CH3 adsorbed on Rh(211) precovered with 7.5 CH3 per nm², 1.07 nm² cell by rev-vdW-DF2 (remark: this method missed its lab check on clean surfaces) -> ΔE_ads (negative for stable adsorption) -1.31 eV, ΔΔE_ads vs. clean surface (positive = weaker binding) 1.11 eV
oxygen vacancy (V_O) in amorphous tin zinc oxide with Sn:Zn = 2:1, averaged over 3 sites with 2 Sn and 1 Zn around the O site by HSE (remark: a learned potential made the glass; not checked against measurements; the RPA puts such levels lower in energy; some of its traps are shallow in r2SCAN, and may ionise in a larger cell) -> E_CBM - E(2+/0) -0.64 eV, (+2/0) charge transition level below the conduction band minimum, after any downhill hop in each charge state -0.81 eV